Simulation summary

DFT-r2SCAN gives Sr2PtAgAl4 in Amm2, no. 38 an EFG tensor eigenvalue Vzz for Pt of 18.1 ×10²¹ V/m², an EFG asymmetry (Pt) of 0.90 and an EFG asymmetry (Ag) of 0.06.
r2SCAN + SOC predicts that TiVCrMn in P4mm, no. 99 has a MCA constant of -0.15 MJ/m³.
r2SCAN+rVV10 predicts that LaCd(100) on top of Cu3TaS4(100) (remark: this method failed a lab check: work of separation) has a work of interfacial separation of 1.90 J/m^2.
DFT-HSE06 gives a C–O defect pair (C_{N}–O_{N}) in sinoite (Si2N2O) a binding energy Eb (C_{N}⁰ + O_{N}⁺ ⇌ (C_{N}–O_{N})⁺, isolated defects minus complex) of 0.11 eV and a binding energy Eb (C_{N}⁻ + O_{N}⁻ ⇌ (C_{N}–O_{N})²⁻, isolated defects minus complex) of -0.34 eV.
r2SCAN+rVV10 predicts that Cs2HgPdCl6 in I4/mmm has an EFG tensor eigenvalue Vzz for Hg of -47.3 ×10²¹ V/m² and an EFG asymmetry (Hg) of 0.00.
r2SCAN with HSE06 band edges gives La on Ba's site in BaGeTeO6 in P-6c2 (in the growth that favours it most) a formation energy E_f of the defect with charge +1 for a Fermi level at the top of the valence band of -2.56 eV and a formation energy E_f of the defect with charge -1 for a Fermi level at the top of the valence band of 6.16 eV.
DFT-r2SCAN gives SrPtRuO6 in P312, no. 149 an O c-axis RMS displacement at 298 K of 0.105 Å and a root-mean-square displacement of oxygen perpendicular to the c axis at 298 K of 0.095 Å.
DFT-r2SCAN gives Mg6PtGa2 in P-62m, no. 189 an EFG tensor eigenvalue Vzz for Pt of 8.86 ×10²¹ V/m² and an EFG asymmetry (Pt) of 0.00.
r2SCAN+rVV10 gives the 193Ir Mössbauer parameters of IrSCl in P3m1, no. 156 an Ir quadrupole splitting of -0.83 mm/s, an EFG tensor eigenvalue Vzz for Ir of -5.35 ×10²¹ V/m² and an EFG asymmetry (Ir) of 0.00.
DFT-r2SCAN predicts that LuRu3O9 in P21/m has an antiferromagnetic transition temperature of 240 K.
r2SCAN+rVV10 gives the 197Au Mössbauer parameters of BaLaAuS3 in Pnma, no. 62 an Au quadrupole splitting of -1.44 mm/s, an EFG tensor eigenvalue Vzz for Au of -12.6 ×10²¹ V/m² and an EFG asymmetry (Au) of 0.72.
DFT-r2SCAN predicts that CsAlF4·2H2O in C2/c (at 300 K) has a heat-capacity-weighted relative anharmonic linewidth (% of phonon frequency) of 5.0.
DFT-r2SCAN gives Ba2PbB6O12 in R-3c (at 300 K) a κL of 1.4 W/m·K, a kL (no isotope scattering) of 1.4 W/m·K, a polycrystalline lattice thermal conductivity (100 nm grain size) of 1.1 W/m·K, a phonon thermal diffusivity of 0.73 mm²/s and a heat-capacity-weighted relative anharmonic linewidth (% of phonon frequency) of 3.5.
r2SCAN + SOC gives conduction-band electrons in Y2Cu2O2SeS in P4mm, no. 99 a maximum PF/τ at 300 K with a Seebeck coefficient of at least 100 μV/K in magnitude of 2.4 ×10¹⁰ W/(m K² s).
r2SCAN + SOC predicts that FeCo7Ni2 in P-1, no. 2 has a Fe orbital magnetic moment (spin quantization axis along [4 −3 0]) of 0.062 Bohr magnetons, a Ni orbital magnetic moment (spin quantization axis along [4 −3 0]) of 0.046 Bohr magnetons, an orbital moment per Fe atom for M ∥ [0.83 1 −0.62] of 0.049 Bohr magnetons and an orbital moment per Ni atom for M ∥ [0.83 1 −0.62] of 0.047 Bohr magnetons.
DFT-r2SCAN predicts that Y3Ir2Al3 in Pnma, no. 62 has an EFG tensor eigenvalue Vzz for Ir of -13.3 ×10²¹ V/m², an EFG asymmetry (Ir) of 0.88, a modulus of the iridium nuclear quadrupole coupling e²Qq/h of 262 MHz and a maximum iridium nuclear quadrupole resonance (NQR) frequency of 147 MHz.
DFT-r2SCAN predicts that Sc4IrPd2Zn in R-3m, no. 166 has an EFG tensor eigenvalue Vzz for Ir of 2.26 ×10²¹ V/m², an EFG asymmetry (Ir) of 0.00, a modulus of the iridium nuclear quadrupole coupling e²Qq/h of 44.5 MHz and a maximum iridium nuclear quadrupole resonance (NQR) frequency of 22.3 MHz.
r2SCAN+rVV10 gives a neutral S vacancy in Rb2LiVS4 in Fddd (S-rich) an E_f of 3.10 eV.
DFT-r2SCAN predicts that CaLaPt8B2 in P6/mmm has an EFG tensor eigenvalue Vzz for B of -0.33 ×10²¹ V/m², a modulus of the boron nuclear quadrupole coupling e²Qq/h of 0.327 MHz and a maximum boron nuclear quadrupole resonance (NQR) frequency of 0.164 MHz.
r2SCAN + SOC gives Fe2Rh4GaAl in P4/mmm, no. 123 a Rh orbital magnetic moment (spin quantization axis along c) of 0.032 Bohr magnetons and a Rh orbital magnetic moment (spin quantization axis along [110]) of 0.033 Bohr magnetons.
r2SCAN+rVV10 predicts that Ba5AuAs in P2_1/m, no. 11 has a DOS(EF) (with SOC) of 0.57 per eV per atom.
r2SCAN+rVV10 and r2SCAN predicts that Cs2Te5 in Cmcm, no. 63 has a polaron effective mass m*p (electron) of 0.51 m_e.
DFT-r2SCAN gives the 197Au Mössbauer parameters of ScZrAuIn in P4mm, no. 99 an Au quadrupole splitting of -1.90 mm/s, an EFG tensor eigenvalue Vzz for Au of -17.9 ×10²¹ V/m² and an EFG asymmetry (Au) of 0.00.
r2SCAN + SOC gives MnPt6Sn in P4/mmm, no. 123 a MCA constant of 2.11 MJ/m³, an E_MCA of 1.6 meV per magnetic atom, an anisotropy field of 11 T, a κ (magnetic hardness) of 3.46 and a BH_max limit of 44 kJ/m³.